Simulation summary

Within ωB97M-V/SMD//B3LYP-D4, H3O⁺-mediated Ge–Si bond hydrolysis in GeH3–SiH3 (SiGe cluster model) in aqueous solution (cluster + 3 explicit waters, 1 mol dm⁻³ etchant, competing non-lowest path, dissociative) (remark: this method missed its lab check; rough, as a constrained structure stands in for a saddle; ωB97M-V's barriers for Ge and SiGe are far above those from measured etch rates) is found to have a Gibbs energy barrier at 25 °C (largest rise from the reactants or any minimum reached first) of 208.8 kJ/mol. Si–Ge bond cleavage in Si(GeH3)(OH)2-GeH3 (a cluster model of SiGe) by HF in aqueous solution (2 additional explicit waters, etchant concentration 1 mol/L, associative mechanism, alternative to the lowest-energy path located) was studied in ωB97M-V/C-PCM//B3LYP-D4 (remark: this method missed its lab check; ωB97M-V's barriers for Ge and SiGe are far above those from measured etch rates), where its Gibbs energy barrier at 25 °C (largest rise from the reactants or any minimum reached first) equals 77.9 kJ/mol. Within ωB97M-V/C-PCM//B3LYP-D4, the cleavage of the Si–C bond in Si(OH)3-CH2Si(OH)3 (model cluster for SiC or SiCO) by aqueous HF2⁻ (explicit solvation by 3 further H2O, 1 mol dm⁻³ etchant, by an associative mechanism) (remark: this method missed its lab check) is found to have a Gibbs energy barrier at 25 °C (largest rise from the reactants or any minimum reached first) of 139.1 kJ/mol and a log10 of the Eyring rate per bond in s⁻¹ (25 °C, 1 mol/L of etchant) of -11.6. Within ωB97M-V/SMD//B3LYP-D4, the reaction of the OH⁻ anion with SiH2(GeH3)–GeH3 (model compound for SiGe) that cleaves the Si–Ge linkage in water (explicit solvation by 4 further H2O, 1 mol dm⁻³ etchant, by an associative mechanism) (remark: this method missed its lab check; ωB97M-V's barriers for Ge and SiGe are far above those from measured etch rates) is found to have a Gibbs energy barrier at 25 °C (largest rise from the reactants or any minimum reached first) of 51.0 kJ/mol, a log10 of the Eyring rate per bond in s⁻¹ (25 °C, 1 mol/L of etchant) of 3.9 and a log10 of the second-order Eyring rate constant per bond in L mol⁻¹ s⁻¹ (25 °C, dilute limit) of 3.9. the aqueous cleavage of the Si-N bond of Si(NH2)3-NH2 (a cluster model of silicon nitride) by H3PO4 with H3O⁺ (3 further explicit waters, etchant at 1 mol/L, its parts already together, an alternative to the lowest path found, associative path) was studied in ωB97M-V/C-PCM//B3LYP-D4 (remark: this method missed its lab check; ωB97M-V's Si-N barriers are far below those from measured etch rates), where its Gibbs energy barrier at 25 °C (largest rise from the reactants or any minimum reached first) equals 80.1 kJ/mol. Within r2SCAN-D4/SMD//B3LYP-D4, Hf–O bond cleavage in Hf(OH)3-OHf(OH)3 (a cluster model of HfO2) by H3PO4 in aqueous solution (3 additional explicit waters, etchant concentration 1 mol L⁻¹, via initial coordination of the entering ligand to the metal, not the lowest route located) (remark: this method missed its lab check; the metal has fewer neighbors than in many solids, so may react far more easily than its film; the metal may hold too few waters; ωB97M-V's barriers on metals are below measured ones; forms with a further bridge, which can be much lower, were left out) is found to have a Gibbs energy barrier at 25 °C (largest rise from the reactants or any minimum reached first) of 59.2 kJ/mol. Within ωB97M-V/SMD//B3LYP-D4, Al–N bond cleavage in Al(OH)2(H2O)-NHAl(OH)2(H2O) (a cluster model of AlN) by HBr in aqueous solution (3 additional explicit water molecules, 1 M preassociated etchant, direct pathway without an adduct, not the lowest pathway found) (remark: this method missed its lab check; the metal has fewer neighbors than in many solids, so may react far more easily than its film; the metal may hold too few waters; ωB97M-V's barriers on metals are below measured ones; forms with a further bridge, which can be much lower, were left out) is found to have a Gibbs energy barrier at 25 °C (largest rise from the reactants or any minimum reached first) of 80.0 kJ/mol. the aqueous oxidation of the Si-H bond of Si(GeH3)3-H (a cluster model of SiGe) by H2O2 with HCl (3 further explicit waters, etchant at 1 mol/L, its parts already together, one-step oxidation) was studied in r2SCAN-D4/SMD//B3LYP-D4 (remark: this method missed its lab check), where its Gibbs energy barrier at 25 °C (largest rise from the reactants or any minimum reached first) equals 83.6 kJ/mol and its log10 of the Eyring rate per bond in s⁻¹ (25 °C, 1 mol/L of preassociated etchant) equals -1.9.